r2SCAN predicts that rutile TaO2 (space group P42/mnm) (+2.25% uniaxial strain along [100], other dimensions held) has a mean distance to the closest neighbouring atom of 2.023 angstrom, a minimum distance from O to its nearest neighbors of 2.023 angstrom and a maximum first-shell bond length around oxygen of 2.095 angstrom.

r2SCAN+rVV10 predicts that TaNbZr2Se6Te2 (space group P3m1) (on the lattice of TaNbPt2Se6Te2) has a mean distance to the closest neighbouring atom of 2.663 angstrom and a Zr-site bond length averaged over the 6 nearest neighbours of 2.659 angstrom.

PBEsol gives orthorhombic Sr₂NiTeO₆ (space group Immm, no. 71) (120° magnetic spiral) a mean distance to the closest neighbouring atom of 2.111 angstrom.

PBEsol gives BaMoF6 (space group R-3) (+2.25% shear strain between [11-20] and [0001]) a mean distance to the closest neighbouring atom of 2.029 angstrom, a minimum distance from F to its nearest neighbors of 1.955 angstrom and a maximum first-shell bond length around fluorine of 1.959 angstrom.

HSE06 predicts that Ba2OSe (space group P4/nmm) (remark: doubtful: two programs disagree under PBEsol) has a mean distance to the closest neighbouring atom of 2.729 angstrom and a unit-cell edge length c of 9.727 angstrom.

r2SCAN predicts that Pd3Pb4 (space group C2/m) (on the lattice of Pd3Sn4) has a mean distance to the closest neighbouring atom of 2.709 angstrom and a mean distance between the Pb site and its first-shell neighbors of 2.809 angstrom.

HSE06+D3 predicts that triclinic C₃H₅N₉ (space group P-1, no. 2) ((001) plane strained biaxially by +2%, remaining dimensions unchanged) has a mean distance to the closest neighbouring atom of 1.186 angstrom, a minimum distance from N to its nearest neighbors of 1.016 angstrom and a maximum first-shell bond length around nitrogen of 1.439 angstrom.

r2SCAN predicts that orthorhombic BaNi₂Zn₃ (space group Cmcm, no. 63) (sheared by +3.38% between the [001] and [010] axes) has a mean distance to the closest neighbouring atom of 2.572 angstrom, a minimum distance from Zn to its nearest neighbors of 2.429 angstrom and a maximum first-shell bond length around zinc of 2.843 angstrom.

r2SCAN+D3(BJ) gives 6R-TaS₂ (sheared by +2.4% between the [11-20] and [0001] axes) a mean distance to the closest neighbouring atom of 2.463 angstrom, a minimum distance from Ta to its nearest neighbors of 2.458 angstrom and a maximum first-shell bond length around tantalum of 2.474 angstrom.

r2SCAN predicts that tetragonal PdZn₈ (space group I4/mmm, no. 139) (constrained to the PdAu₈ lattice) has a mean distance to the closest neighbouring atom of 2.836 angstrom and a Zn-site bond length averaged over the 12 nearest neighbours of 2.905 angstrom.

r2SCAN predicts that cubic TiS₂ (sheared by +3.38% between the [001] and [110] axes) has a mean distance to the closest neighbouring atom of 2.424 angstrom, a minimum distance from Ti to its nearest neighbors of 2.417 angstrom and a maximum first-shell bond length around titanium of 2.439 angstrom.

r2SCAN predicts that trigonal PdNi₃Au₃In₃ (space group P3m1, no. 156) ((0001) plane strained biaxially by -2.4%, remaining dimensions unchanged) has a mean distance to the closest neighbouring atom of 2.557 angstrom, a minimum distance from Pd to its nearest neighbors of 2.561 angstrom and a maximum first-shell bond length around palladium of 2.901 angstrom.

r2SCAN gives PbHgSeTe (space group P4mm) (on the lattice of PbSnSeTe) a mean distance to the closest neighbouring atom of 2.899 angstrom and a Hg-site bond length averaged over the 6 nearest neighbours of 3.165 angstrom.

PBEsol gives InGeP (space group P63mc) (-4.5% biaxial strain in the (11-20) plane, other dimensions held) a mean distance to the closest neighbouring atom of 2.529 angstrom, a minimum distance from In to its nearest neighbors of 2.757 angstrom and a maximum first-shell bond length around indium of 2.982 angstrom.

PBEsol gives trigonal CoNi₄Ru₂Si₄ (space group P3m1, no. 156) (constrained to the CoNi₄Ru₂Ge₄ lattice) a mean distance to the closest neighbouring atom of 2.408 angstrom and a mean distance between the Si site and its first-shell neighbors of 2.539 angstrom.

r2SCAN predicts that Cr3Co7 (space group C2/m) (on the lattice of Cr3Ir7) has a mean distance to the closest neighbouring atom of 2.643 angstrom and a Co-site bond length averaged over the 12 nearest neighbours of 2.689 angstrom.